Relaxed structures from a DFT study of these cases:
- an O vacancy with added NH near the interface of amorphous HfO2 on amorphous SiO2
- an O vacancy near the interface of amorphous HfO2 on amorphous SiO2

They can include metastable forms and reference structures, such as a clean host or a free molecule. Learned potentials proposed many of the starting structures, and made any amorphous part.

A periodic cell (HHf40NO149Si35, charge +3, net moment 1 μB), relaxed in r2SCAN:
226
Lattice="11 0 0 0 11 0 0 0 24.3671" pbc="T T T"
O 3.87 5.854 0.017
O 7.007 3.647 0.123
Hf 7.993 7.361 0.09
Si 7.992 2.337 0.156
Hf 3.216 10.695 0.255
O 0.732 8.586 0.477
O 1.136 3.269 0.637
O 7.038 1.197 0.908
Hf 4.302 7.567 0.924
O 9.307 2.79 1.049
Hf 10.549 4.667 1.096
Hf 10.743 10.185 1.231
O 1.497 0.206 1.343
O 8.696 5.745 1.309
O 6.212 8.049 1.272
O 9.012 8.655 1.442
Hf 7.284 10.065 1.506
O 3.906 0.819 1.89
O 3.35 9.223 1.93
O 9.097 0.144 1.997
Hf 2.184 2.062 2.072
O 4.116 3.291 2.415
O 0.561 5.91 2.364
O 3.378 6.688 2.515
Hf 5.639 1.903 2.574
O 7.371 2.921 2.913
O 5.812 10.78 2.901
O 0.26 1.679 3.047
Hf 7.789 4.899 2.957
O 0.207 9.074 3
Hf 9.274 1.9 3.078
O 9.76 4.157 3.208
Hf 1.665 7.648 3.316
O 5.849 5.428 3.437
O 7.632 9.262 3.383
Hf 9.356 8.281 3.516
Hf 3.694 10.446 3.523
O 1.754 3.647 3.566
Hf 3.852 4.952 3.556
O 2.552 1.022 3.965
O 8.215 6.631 4.019
Hf 0.282 5.063 4.32
O 8.252 0.631 4.403
O 5.426 1.696 4.559
O 10.883 7.111 4.582
O 2.758 8.793 4.575
O 2.173 6.01 4.674
Hf 6.668 10.248 4.842
Hf 1.097 1.95 5.01
O 10.003 2.39 5.201
O 7.521 4.427 5.243
O 3.948 3.956 5.336
Hf 6.581 6.33 5.344
O 4.665 10.286 5.266
O 6.165 8.305 5.362
O 9.288 8.977 5.483
O 4.552 6.387 5.634
O 0.329 0.154 5.699
O 1.317 3.899 5.791
Hf 9.257 0.342 6.119
O 10.125 5.262 6.076
Hf 4.528 2.22 6.238
Hf 4.229 8.451 6.173
Hf 8.876 3.671 6.435
Hf 9.88 7.298 6.494
O 2.508 1.665 6.625
Hf 2.901 5.3 6.586
O 7.361 10.679 6.717
O 7.882 6.653 6.955
O 8.499 1.842 7.2
O 0.602 8.141 7.185
Hf 0.935 10.152 7.279
O 2.94 9.837 7.419
O 4.982 0.676 7.546
O 6.055 2.919 7.475
O 3.282 7.09 7.596
O 9.939 10.359 7.829
O 0.185 3.062 7.898
O 3.484 3.783 7.941
O 1.274 5.582 7.887
O 5.18 8.834 7.936
Hf 6.904 1.022 8.227
O 8.8 4.287 8.392
O 5.62 5.764 8.415
Hf 1.954 2.305 8.508
O 1.049 0.486 8.789
Hf 7.699 6.066 8.943
O 9.728 6.691 8.88
Hf 1.668 7.368 8.884
Hf 10.767 4.644 9.037
Hf 4.213 10.57 9.025
Hf 5.239 3.866 9.155
Hf 4.818 7.457 9.299
O 3.056 8.899 9.423
O 3.521 1.507 9.569
O 6.211 10.53 9.58
O 8.55 1.102 9.671
O 0.424 8.885 9.72
O 6.877 7.661 9.779
Hf 10.2 10.795 9.817
O 6.102 2.192 10.034
O 6.958 4.571 10.187
O 3.172 6.532 10.215
O 1.47 3.622 10.295
O 0.696 6.096 10.312
Hf 8.075 2.887 10.601
O 9.07 9.297 10.718
O 9.927 3.728 10.773
Hf 10.289 7.595 10.819
N 3.956 3.957 10.964
Hf 7.065 9.389 10.991
O 10.904 0.942 11.217
O 5.004 8.5 11.178
O 3.97 10.779 11.336
Hf 4.198 1.856 11.524
Hf 2.265 5.251 11.456
O 8.729 6.52 11.576
Hf 0.303 2.677 11.918
Si 4.168 9.436 12.226
O 7.273 10.887 12.227
O 2.377 2.003 12.404
O 0.483 7.354 12.412
O 8.021 2.4 12.462
H 4.382 5.221 12.738
O 5.535 1.758 12.931
O 7.134 8.098 12.871
O 2.848 8.799 12.902
O 1.027 4.463 13.045
Si 7.07 1.232 13.098
O 3.747 5.868 13.108
Si 8.256 6.886 13.071
O 5.191 9.709 13.476
O 0.344 2.078 13.837
Si 1.851 1.525 13.915
O 7.64 5.687 13.945
O 9.421 7.632 13.909
Si 0.035 7.458 13.967
O 1.919 10.947 13.968
Si 6.235 8.685 14.163
Si 2.16 9.409 14.27
O 9.678 4.2 14.403
O 7.47 0.962 14.63
Si 0.269 4.576 14.565
Si 4.457 6.085 14.647
O 5.458 7.351 14.633
O 0.748 8.737 14.611
O 5.128 4.623 14.758
O 0.442 6.168 14.822
O 2.874 2.177 14.95
Si 8.361 4.82 15.143
O 7.256 9.394 15.176
O 3.174 9.223 15.494
Si 7.848 10.845 15.723
O 7.274 3.811 15.821
O 0.785 3.902 15.931
O 3.515 6.281 15.933
Si 5.67 3.847 16.104
O 9.423 10.932 16.104
O 5.045 2.369 16.316
O 8.885 5.798 16.313
Si 3.483 1.946 16.441
O 3.173 0.448 16.916
O 0.462 1.414 16.866
Si 3.457 9.869 16.948
O 7.147 0.151 17.13
Si 1.015 2.923 17.21
O 5.016 9.767 17.235
Si 10.132 0.633 17.402
O 2.622 2.895 17.43
O 5.077 4.715 17.356
Si 4.218 6.103 17.419
O 5.346 7.224 17.675
Si 8.953 5.788 17.931
O 2.613 9.041 18.03
Si 6.237 10.281 18.118
O 9.255 1.775 18.171
O 10.268 6.579 18.417
O 8.85 4.291 18.49
O 3.086 6.4 18.527
O 10.409 10.518 18.547
O 0.287 3.39 18.579
O 7.688 6.494 18.56
O 6.969 8.965 18.704
Si 6.463 7.44 18.826
Si 9.745 3.076 19.011
Si 2.641 7.863 19.141
O 5.883 0.212 19.382
O 1.185 7.72 19.742
Si 10.659 7.258 19.828
Si 9.852 10.194 20.042
O 9.796 8.586 20.194
O 5.9 7.043 20.288
O 3.653 8.344 20.326
O 8.382 10.806 20.314
Si 6.931 0.464 20.587
O 9.555 2.896 20.621
O 7.086 2.052 20.782
O 10.444 6.162 21.02
O 10.864 10.878 21.126
Si 4.685 7.495 21.245
Si 8.25 2.828 21.583
O 3.853 6.234 21.818
O 6.278 10.845 21.924
O 7.702 4.288 22.014
O 5.354 8.404 22.43
O 1.008 7.483 22.521
Si 0.362 0.289 22.593
O 0.902 1.836 22.645
Si 10.637 6.555 22.581
O 2.518 4.069 22.845
O 5.125 4.159 22.764
O 8.491 2.028 23.005
Si 3.805 5.082 22.964
Si 6.073 9.728 23.032
O 1.68 10.25 22.957
O 9.386 7.405 23.112
Si 6.62 4.586 23.189
Si 1.563 8.618 23.482
Si 1.871 2.773 23.563
O 10.799 5.327 23.644
O 6.697 6.12 23.625
O 7.458 9.369 23.825
O 10.355 10.933 23.782
O 3.138 8.575 23.881
O 2.968 1.759 24.213
O 5.172 10.32 24.264

A periodic cell (HHf40NO149Si35, charge +4), relaxed in r2SCAN:
226
Lattice="11 0 0 0 11 0 0 0 24.3671" pbc="T T T"
Hf 7.97 7.383 0.022
Si 7.954 2.362 0.132
O 6.983 3.678 0.102
Hf 3.183 10.744 0.212
O 0.663 8.634 0.42
O 1.106 3.292 0.541
O 7.004 1.232 0.91
Hf 4.274 7.599 0.868
O 9.277 2.809 1.01
Hf 10.567 4.692 1.074
O 6.189 8.059 1.214
Hf 10.72 10.255 1.182
O 1.483 0.251 1.29
O 8.679 5.806 1.283
O 8.973 8.693 1.375
Hf 7.236 10.073 1.467
O 3.902 0.848 1.833
O 3.271 9.223 1.926
O 9.059 0.161 1.973
Hf 2.189 2.134 1.989
O 0.579 5.96 2.297
O 4.174 3.322 2.366
Hf 5.644 1.917 2.546
O 3.386 6.695 2.469
O 7.35 2.99 2.899
Hf 7.794 4.967 2.917
O 0.183 9.115 2.93
O 5.762 10.77 2.884
O 0.223 1.757 2.966
Hf 9.239 1.94 3.022
O 9.751 4.215 3.159
Hf 1.649 7.685 3.211
O 7.563 9.238 3.329
O 1.774 3.687 3.366
O 5.852 5.476 3.447
Hf 9.326 8.309 3.405
Hf 3.834 4.962 3.516
Hf 3.662 10.474 3.482
O 2.554 1.079 3.89
O 8.212 6.655 4.059
O 8.18 0.664 4.349
Hf 0.334 5.062 4.287
O 5.451 1.659 4.547
O 10.876 7.145 4.469
O 2.162 6.027 4.631
O 2.702 8.801 4.569
Hf 6.634 10.239 4.803
Hf 1.103 2.092 4.879
O 9.93 2.459 5.162
O 3.925 3.901 5.297
O 7.431 4.445 5.317
Hf 6.527 6.325 5.341
O 4.618 10.269 5.253
O 6.124 8.308 5.413
O 9.243 9.047 5.355
O 0.23 0.291 5.515
O 4.48 6.378 5.582
O 1.259 3.893 5.831
O 10.094 5.312 5.955
Hf 9.195 0.485 6.056
Hf 4.155 8.421 6.135
Hf 4.507 2.162 6.178
Hf 9.837 7.352 6.281
Hf 8.872 3.747 6.397
O 2.47 1.542 6.5
Hf 2.801 5.212 6.515
O 7.294 10.758 6.694
O 7.954 6.703 6.944
Hf 0.913 10.239 7.014
O 0.469 8.236 7.094
O 8.439 1.934 7.212
O 5.993 2.877 7.49
O 2.765 9.554 7.469
O 4.833 0.643 7.614
O 3.378 6.922 7.697
O 9.937 10.446 7.715
O 1.209 5.731 7.825
O 3.47 3.704 7.908
O 5.125 8.818 7.965
Hf 6.814 0.994 8.221
O 5.761 5.765 8.305
Hf 2.038 2.183 8.354
O 0.322 3.063 8.415
O 9.012 4.389 8.374
O 1.078 0.397 8.626
Hf 1.7 7.635 8.652
Hf 7.799 6.098 8.897
Hf 4.061 10.394 9.014
Hf 5.246 3.93 9.075
Hf 10.906 4.83 9.092
O 9.799 6.757 9.09
Hf 4.909 7.415 9.285
O 8.46 1.142 9.65
O 3.348 1.369 9.64
O 6.125 10.517 9.579
O 6.948 7.691 9.724
O 0.455 9.031 9.742
Hf 10.256 10.827 9.69
O 3.202 8.467 9.782
O 7.079 4.52 10.061
O 5.866 2.3 10.152
O 1.059 6.396 10.291
O 3.88 5.149 10.37
Hf 8.297 2.962 10.539
O 1.895 3.871 10.695
O 9.125 9.358 10.714
Hf 10.386 7.684 10.826
O 10.131 3.865 10.875
O 10.932 1.11 11.015
Hf 7.096 9.417 10.962
N 3.388 4.063 11.151
O 5.163 8.397 11.271
O 4.052 10.709 11.342
Hf 4.268 1.744 11.453
O 8.835 6.593 11.619
Hf 0.489 2.683 11.951
Hf 2.053 5.652 12.009
Si 4.228 9.345 12.213
O 7.169 10.941 12.19
O 8.034 2.443 12.375
O 2.475 1.963 12.452
O 0.548 7.102 12.568
O 2.836 8.791 12.832
O 7.202 8.13 12.903
O 5.538 1.897 12.975
Si 7.068 1.306 13.051
Si 8.304 6.913 13.092
O 0.996 4.457 13.287
O 3.458 6.149 13.337
O 5.162 9.656 13.526
O 0.396 1.972 13.808
O 7.684 5.673 13.923
Si 1.924 1.487 13.951
H 5.195 4.093 13.951
O 9.46 7.629 13.977
Si 0.047 7.412 14.112
O 2.07 10.921 14.053
Si 6.267 8.679 14.178
Si 2.224 9.361 14.25
O 7.518 1.007 14.569
O 9.678 4.193 14.649
O 0.775 8.751 14.568
Si 4.346 6.228 14.654
O 5.539 7.307 14.669
Si 0.254 4.58 14.804
O 5.005 4.587 14.77
O 2.874 2.209 15.011
O 0.416 6.178 15.065
Si 8.324 4.883 15.213
O 7.282 9.427 15.163
O 3.212 9.055 15.472
Si 7.858 10.889 15.677
O 7.215 3.828 15.79
O 0.838 3.85 16.093
O 3.604 6.265 16.066
O 9.426 10.947 16.079
Si 5.67 3.77 16.212
O 5.061 2.299 16.326
O 8.671 5.931 16.385
Si 3.495 1.858 16.471
O 3.243 0.328 16.823
O 0.498 1.337 16.92
Si 3.522 9.751 16.906
O 7.107 0.198 17.062
O 5.081 9.627 17.187
Si 1.064 2.817 17.337
Si 10.131 0.585 17.408
O 5.075 4.639 17.411
O 2.674 2.748 17.538
Si 4.325 6.093 17.526
O 5.549 7.105 17.71
Si 8.966 5.795 17.982
O 2.667 8.986 18.017
Si 6.298 10.22 18.042
O 9.264 1.727 18.181
O 8.954 4.237 18.341
O 10.317 6.569 18.377
O 10.354 10.437 18.523
O 3.228 6.414 18.648
O 7.143 8.934 18.555
O 0.339 3.267 18.704
O 7.799 6.416 18.862
Si 6.603 7.45 18.89
Si 9.755 3.028 19.02
Si 2.681 7.874 19.192
O 5.882 0.087 19.33
O 1.205 7.703 19.717
Si 10.684 7.236 19.81
Si 9.82 10.15 20.035
O 9.805 8.544 20.197
O 5.943 7.246 20.338
O 8.343 10.738 20.333
O 3.631 8.422 20.392
Si 6.888 0.401 20.559
O 9.477 2.902 20.61
O 7.033 1.995 20.721
O 10.469 6.131 20.989
O 10.833 10.887 21.077
Si 4.676 7.555 21.28
Si 8.16 2.802 21.549
O 3.875 6.235 21.745
O 6.18 10.816 21.883
O 7.607 4.264 21.953
Si 0.334 0.325 22.537
Si 10.624 6.57 22.546
O 0.988 7.512 22.483
O 5.295 8.393 22.537
O 0.883 1.867 22.55
O 2.477 4.106 22.761
O 5.073 4.156 22.768
Si 3.768 5.106 22.912
O 1.643 10.288 22.905
O 8.402 2.016 22.974
O 9.354 7.417 23.036
Si 6.034 9.745 23.045
Si 6.573 4.592 23.162
Si 1.517 8.664 23.441
Si 1.842 2.802 23.475
O 10.779 5.363 23.625
O 6.676 6.129 23.572
O 10.327 0.003 23.734
O 7.447 9.409 23.784
O 3.086 8.635 23.864
O 2.948 1.795 24.133
O 3.811 5.906 24.316
O 5.166 10.341 24.296

A periodic cell (HHf40NO149Si35, charge +4), relaxed in r2SCAN:
226
Lattice="11 0 0 0 11 0 0 0 24.3671" pbc="T T T"
Hf 8.016 7.319 0.027
Si 7.985 2.286 0.168
O 6.989 3.597 0.183
Hf 3.19 10.684 0.204
O 0.674 8.578 0.395
O 1.16 3.234 0.522
Hf 4.32 7.547 0.815
O 7.029 1.135 0.914
O 9.319 2.737 1.023
Hf 10.614 4.642 1.059
O 8.738 5.697 1.216
O 6.234 8.007 1.246
Hf 10.745 10.19 1.177
O 1.514 0.192 1.325
O 8.999 8.613 1.403
Hf 7.255 9.972 1.478
O 3.901 0.778 1.847
O 3.266 9.135 1.932
O 9.101 0.102 1.987
Hf 2.215 2.099 1.978
O 4.208 3.242 2.321
O 0.57 5.956 2.293
O 3.43 6.601 2.401
Hf 5.681 1.832 2.479
Hf 7.81 4.874 2.83
O 7.398 2.889 2.89
O 0.236 9.051 2.922
O 5.761 10.649 2.858
O 0.292 1.694 2.99
Hf 9.286 1.866 3.037
O 9.777 4.148 3.159
Hf 1.735 7.636 3.154
O 1.796 3.667 3.308
O 5.875 5.402 3.377
O 7.637 9.238 3.371
Hf 3.855 4.867 3.48
Hf 9.385 8.282 3.455
Hf 3.704 10.404 3.478
O 8.234 6.6 3.916
O 2.734 1.115 4.052
Hf 0.325 5.055 4.266
O 8.269 0.607 4.39
O 5.597 1.531 4.467
O 10.936 7.127 4.535
O 2.83 8.71 4.53
O 2.206 5.985 4.564
Hf 6.675 10.254 4.809
Hf 1.105 2.065 4.887
O 9.952 2.39 5.195
O 3.862 3.753 5.246
Hf 6.596 6.314 5.225
O 7.422 4.421 5.263
O 4.622 10.31 5.309
O 6.128 8.302 5.359
O 9.265 8.977 5.435
O 0.28 0.198 5.458
O 4.551 6.285 5.594
O 1.221 3.889 5.776
Hf 4.368 1.868 5.945
O 10.053 5.268 5.929
Hf 9.267 0.445 6.115
Hf 4.21 8.331 6.131
Hf 8.844 3.71 6.346
Hf 2.786 5.181 6.444
Hf 9.958 7.338 6.352
O 2.281 1.461 6.632
O 7.381 10.673 6.711
O 7.958 6.684 6.893
O 0.43 8.479 7.146
Hf 1.194 10.485 7.07
O 8.392 1.919 7.205
O 5.745 2.714 7.208
O 2.805 9.325 7.382
O 4.682 0.57 7.64
O 1.075 5.859 7.656
O 3.396 6.781 7.746
O 3.322 3.768 7.84
O 10.382 10.89 7.867
O 5.121 8.714 8.023
Hf 6.746 0.972 8.188
O 0.439 3.029 8.449
O 8.962 4.313 8.363
O 5.788 5.589 8.504
Hf 2.187 2.23 8.576
Hf 1.671 7.666 8.578
O 2.034 0.238 8.89
Hf 5.113 3.723 8.879
Hf 7.79 6.125 8.852
Hf 10.907 4.835 9.013
Hf 3.988 10.28 9.011
O 9.762 6.74 9.075
Hf 4.859 7.32 9.359
O 8.503 0.872 9.584
O 6.581 2.571 9.604
O 6.053 10.583 9.592
O 3.907 2.176 9.794
O 6.906 7.647 9.764
O 3.145 8.378 9.784
O 0.445 9.012 9.808
Hf 10.196 10.751 9.845
Hf 8.465 2.849 10.3
O 1.03 6.339 10.253
O 4.045 4.845 10.5
O 7.545 4.787 10.506
O 9.076 9.259 10.716
O 1.884 3.801 10.836
O 10.211 3.966 10.783
Hf 10.383 7.632 10.85
O 10.968 1.203 10.874
Hf 7.046 9.457 10.948
O 5.069 8.555 11.23
O 3.841 10.855 11.231
H 7.875 5.282 11.282
N 3.377 4.128 11.46
Hf 4.01 1.887 11.749
O 8.851 6.682 11.807
Hf 0.352 2.751 11.997
Hf 1.911 5.653 12.095
O 7.333 10.963 12.138
O 8.28 2.392 12.18
Si 4.127 9.53 12.167
O 2.222 1.842 12.646
O 0.477 7.173 12.613
O 5.702 1.97 12.665
Si 7.217 1.372 12.906
O 7.153 8.298 12.894
O 2.79 9.02 12.903
Si 8.286 7.149 13.235
O 0.812 4.458 13.304
O 3.199 6.369 13.359
O 5.148 9.94 13.379
O 0.072 2.07 13.857
O 1.262 10.783 13.991
Si 1.49 1.348 14.085
O 7.617 5.952 14.062
O 9.464 7.913 14.053
Si 6.137 8.876 14.108
Si 10.996 7.414 14.193
Si 2.099 9.46 14.327
O 7.528 1.146 14.473
O 5.313 7.562 14.503
O 9.41 4.16 14.593
Si 4.22 6.354 14.619
O 4.847 4.853 14.679
Si 10.98 4.509 14.787
O 0.998 8.44 14.855
O 0.111 6.091 15.064
O 7.147 9.592 15.121
O 2.556 1.797 15.158
Si 8.142 4.95 15.244
O 3.171 9.684 15.483
Si 7.752 0.041 15.631
O 6.994 3.937 15.735
Si 5.394 3.994 15.969
O 9.302 0.01 16.108
O 4.822 2.489 16.079
O 0.578 3.786 16.064
O 3.518 6.61 16.057
O 8.613 5.875 16.472
Si 3.382 1.941 16.552
O 6.931 0.36 16.979
O 0.415 1.319 16.996
Si 3.494 9.968 17.046
O 5.032 9.61 17.246
O 3.391 0.544 17.32
Si 0.919 2.846 17.344
O 4.85 4.721 17.312
Si 10.028 0.582 17.453
O 2.523 2.932 17.489
Si 4.288 6.238 17.452
O 5.634 7.103 17.617
Si 6.278 10.289 17.99
Si 8.895 5.763 18.06
O 2.606 9.103 18.057
O 9.163 1.712 18.242
O 10.303 6.469 18.398
O 7.211 9.021 18.399
O 8.778 4.229 18.506
O 10.254 10.405 18.535
O 0.207 3.303 18.712
O 3.285 6.574 18.661
Si 6.625 7.558 18.802
O 7.816 6.525 18.946
Si 9.648 3.018 19.076
Si 2.642 7.969 19.215
O 5.897 0.072 19.342
O 1.157 7.723 19.685
Si 10.663 7.189 19.801
Si 9.779 10.089 20.058
O 5.896 7.505 20.236
O 9.765 8.483 20.209
O 8.322 10.684 20.427
O 3.508 8.459 20.513
Si 6.863 0.351 20.599
O 9.458 2.832 20.675
O 6.997 1.943 20.803
O 10.495 6.077 20.986
O 10.829 10.814 21.081
Si 4.654 7.572 21.247
Si 8.144 2.741 21.605
O 3.984 6.154 21.653
O 6.123 10.736 21.9
O 7.627 4.207 22.045
Si 0.345 0.278 22.524
O 0.91 1.814 22.532
Si 10.669 6.505 22.535
O 1.026 7.455 22.465
O 5.294 8.293 22.586
O 2.513 4.046 22.716
O 5.09 4.085 22.823
Si 3.797 5.064 22.849
O 1.656 10.245 22.901
O 8.405 1.938 23.016
O 9.394 7.339 23.045
Si 6.037 9.661 23.061
Si 6.579 4.525 23.239
Si 1.885 2.745 23.442
Si 1.534 8.617 23.418
O 10.85 5.301 23.615
O 6.669 6.058 23.671
O 10.358 10.971 23.746
O 7.466 9.337 23.781
O 3.096 8.604 23.86
O 2.978 1.727 24.116
O 3.789 5.901 24.233
O 5.178 10.242 24.334

A periodic cell (HHf40NO149Si35, charge +4), relaxed in r2SCAN:
226
Lattice="11 0 0 0 11 0 0 0 24.3671" pbc="T T T"
Hf 8.03 7.364 0.088
Si 8.082 2.288 0.206
O 6.972 3.499 0.171
Hf 3.262 10.677 0.185
O 1.181 3.3 0.552
O 0.881 8.498 0.604
Hf 4.324 7.548 0.786
O 7.313 1.079 1.053
O 9.342 2.861 1.101
Hf 10.57 4.646 1.104
O 8.747 5.8 1.312
O 6.22 8.085 1.284
Hf 10.781 10.15 1.279
O 1.571 0.184 1.411
O 8.97 8.784 1.476
Hf 7.122 9.955 1.519
O 3.978 0.88 1.784
O 3.517 9.272 1.767
Hf 2.315 2.091 1.913
O 9.705 0.349 2.421
O 0.509 5.87 2.41
O 3.371 6.706 2.369
O 4.055 3.361 2.495
Hf 5.63 1.925 2.622
O 7.32 3.024 2.887
Hf 7.79 5.012 2.933
O 5.76 10.817 2.891
O 0.366 2.143 2.953
O 0.191 8.987 3.029
Hf 9.159 2.05 3.219
Hf 1.601 7.522 3.168
O 1.169 3.349 3.336
O 9.667 4.234 3.304
O 5.898 5.626 3.326
O 7.669 9.446 3.441
Hf 3.593 10.446 3.428
Hf 4.003 5.141 3.576
Hf 9.352 8.392 3.657
O 2.536 1.133 3.877
O 8.211 6.721 4.047
O 2.745 8.729 4.35
O 8.119 0.808 4.5
Hf 0.151 5.074 4.499
O 2.132 5.921 4.508
O 5.477 1.732 4.579
O 10.808 7.08 4.725
Hf 6.582 10.364 4.891
Hf 1.188 2.045 5.11
O 4.587 10.288 5.115
O 9.949 2.491 5.246
O 3.841 3.932 5.216
O 7.38 4.48 5.208
O 6.134 8.374 5.327
Hf 6.595 6.441 5.377
O 4.528 6.333 5.488
O 0.274 0.274 5.621
O 9.314 9.049 5.608
O 1.252 3.961 5.806
Hf 4.13 8.444 6.045
Hf 9.21 0.428 6.183
Hf 4.569 2.339 6.237
O 9.998 5.226 6.293
Hf 8.634 3.696 6.477
Hf 2.793 5.255 6.534
O 2.553 1.752 6.583
Hf 9.801 7.315 6.646
O 7.37 10.674 6.77
O 2.888 9.833 6.943
O 7.792 6.672 7.023
Hf 0.98 10.169 7.117
O 8.415 1.879 7.288
O 0.522 8.21 7.29
O 4.954 0.688 7.377
O 6.035 3.004 7.529
O 3.185 7.093 7.465
O 5.042 8.875 7.816
O 3.489 3.81 7.886
O 1.22 5.615 7.86
O 10.094 10.616 7.91
Hf 6.759 0.997 8.3
O 0.266 2.928 8.289
Hf 2.096 2.281 8.525
O 8.685 4.278 8.47
O 5.552 5.789 8.544
O 1.685 0.275 8.652
Hf 3.845 10.54 8.705
Hf 10.675 4.703 8.888
O 9.653 6.772 8.857
Hf 1.676 7.411 8.899
Hf 7.609 6.115 9.123
Hf 5.162 3.881 9.245
Hf 4.737 7.571 9.289
O 3.711 1.562 9.542
O 3.044 8.848 9.456
O 5.945 10.561 9.56
O 8.472 1.008 9.733
O 6.785 7.806 9.677
O 0.366 8.836 9.896
Hf 10.096 10.704 9.89
O 6.142 2.241 10.055
O 3.141 6.463 10.165
O 6.879 4.567 10.284
O 0.602 6.012 10.261
Hf 8.161 2.93 10.51
O 2.081 3.614 10.513
O 10.117 3.7 10.699
O 8.968 9.217 10.723
Hf 10.283 7.533 10.905
Hf 6.927 9.481 10.929
O 0.104 0.961 10.956
N 3.569 3.838 10.994
O 8.522 6.405 11.283
O 5 8.48 11.255
Hf 4.226 1.746 11.546
O 3.853 10.772 11.499
Hf 2.179 5.497 11.584
Hf 0.46 2.618 11.901
O 7.261 10.938 12.18
Si 4.158 9.416 12.294
O 8.126 2.429 12.367
O 0.878 7.087 12.364
O 2.407 1.899 12.479
Si 8.206 6.822 12.824
O 7.161 8.087 12.806
O 5.616 1.858 12.916
Si 7.142 1.301 13.036
H 4.095 4.989 13.008
O 2.899 8.719 13.027
O 0.975 4.382 13.098
O 3.684 5.857 13.211
O 9.642 7.568 13.18
O 5.231 9.707 13.513
O 0.307 1.961 13.775
Si 0.16 7.323 13.809
O 7.769 5.727 13.893
Si 1.828 1.444 13.963
Si 6.306 8.68 14.131
O 1.875 10.873 14.073
Si 2.144 9.341 14.34
O 7.609 0.994 14.545
O 9.628 4.076 14.504
O 0.705 8.639 14.512
Si 0.206 4.484 14.592
O 5.529 7.351 14.626
Si 4.481 6.134 14.695
O 5.117 4.653 14.784
O 0.252 6.103 14.813
O 2.808 2.141 15.008
O 7.377 9.39 15.094
Si 8.352 4.831 15.159
O 3.068 9.155 15.622
Si 7.907 10.866 15.647
O 7.247 3.84 15.813
O 0.785 3.877 15.957
O 3.576 6.349 16.004
Si 5.651 3.858 16.122
O 9.455 10.906 16.128
O 5.025 2.381 16.308
O 8.818 5.858 16.318
Si 3.474 1.943 16.478
O 0.475 1.4 16.893
O 7.097 0.203 16.985
O 3.21 0.445 16.97
Si 3.457 9.865 17.019
Si 1.018 2.908 17.248
O 5.029 9.716 17.22
Si 10.15 0.611 17.425
O 5.08 4.704 17.395
O 2.623 2.892 17.477
Si 4.301 6.136 17.473
O 5.496 7.194 17.672
Si 8.985 5.786 17.934
Si 6.277 10.305 18.02
O 9.249 1.737 18.193
O 2.649 9.105 18.175
O 8.847 4.265 18.422
O 10.352 6.505 18.4
O 0.274 3.368 18.61
O 3.209 6.47 18.607
O 7.093 9.019 18.573
O 10.449 10.5 18.569
O 7.815 6.534 18.696
Si 6.585 7.509 18.82
Si 9.72 3.061 19.008
Si 2.685 7.894 19.24
O 5.945 0.24 19.289
Si 10.693 7.208 19.816
O 1.218 7.675 19.789
Si 9.863 10.14 20.041
O 9.807 8.53 20.157
O 5.987 7.238 20.296
O 8.404 10.777 20.308
Si 6.943 0.413 20.545
O 3.649 8.377 20.466
O 9.504 2.907 20.619
O 7.068 1.98 20.889
O 10.461 6.122 21.02
O 10.838 10.793 21.178
Si 4.736 7.488 21.27
Si 8.244 2.796 21.629
O 3.968 6.134 21.7
O 6.231 10.662 21.785
O 7.685 4.246 22.097
Si 0.308 0.251 22.633
O 0.845 1.8 22.63
Si 10.639 6.518 22.576
O 0.987 7.472 22.56
O 5.383 8.267 22.577
O 2.51 4.026 22.703
O 5.117 4.094 22.84
Si 3.798 5.034 22.88
O 8.569 2.007 23.047
Si 6.111 9.666 23.004
O 1.627 10.228 23.03
O 9.386 7.378 23.099
Si 6.607 4.511 23.284
Si 1.847 2.768 23.468
Si 1.572 8.582 23.524
O 10.793 5.303 23.651
O 6.696 6.034 23.794
O 3.175 8.587 23.778
O 7.49 9.343 23.8
O 10.323 10.905 23.852
O 2.948 1.756 24.139
O 5.245 10.355 24.218
O 3.771 5.859 24.268
